Ag1 S4 Ti1 Y1 (space group Imma) / SCAN / heat of formation -1.5 eV/atom
Fr1 Li1 Po1 (space group P4/nmm) / GGA-PBEsol / heat of formation -0.9 eV/atom
Ag2CdSnS3Se (space group Cm) / PET-OMat-S+D3(BJ) (machine-learned potential) / heat of formation -0.4 eV/atom
Ga3 K1 Na2 Te6 (space group C2/m) / HSE (remark: doubtful: it includes the strain energy of another functional's geometry) / heat of formation -0.5 eV/atom
Ag1 Al1 S4 Zn2 (space group I-42m) / HSE / heat of formation -0.9 eV/atom
BaSn2Te3 (space group Pmc21) / r²SCAN / heat of formation -0.8 eV/atom
LaAu2GaSn (space group P4/nmm) / MACE-MPA-0 (machine-learned potential) / heat of formation -0.7 eV/atom
La6 P1 Sb5 (space group C2/m) / MACE-MPA-0 (machine-learned potential) / heat of formation -1.3 eV/atom
SrCaPtAl (space group R3m) / TM (remark: doubtful: it includes the strain energy of another functional's geometry) / heat of formation -0.5 eV/atom
Ag1 Al3 In2 Se8 (space group P-4) / PET-OMAD-S+D3(BJ) (machine-learned potential) / heat of formation -0.6 eV/atom
Au8 Hf1 Sc5 (space group Cmmm) / r²SCAN / heat of formation -0.7 eV/atom
Cd1 I2 O2 Pb2 (space group C2/m), 2D sheet, 1 layer / r²SCAN (remark: doubtful: it includes the strain energy of another functional's geometry) / heat of formation -1.1 eV/atom
S7 Se1 Ta2 W2 (space group Cm), 2D sheet, 1 layer / r2SCAN+D3(BJ) / heat of formation -1.0 eV/atom
Ca1 Cs1 H4 Rb1 (space group Cmcm) / r²SCAN / heat of formation -0.4 eV/atom
Nb1 S1 Se3 W1 (space group Pmn2<sub>1</sub>) / r2SCAN+D3(BJ) / heat of formation -0.9 eV/atom
La4 Mg4 N4 O3 S1 (space group Cm) / GGA-PBEsol / heat of formation -1.8 eV/atom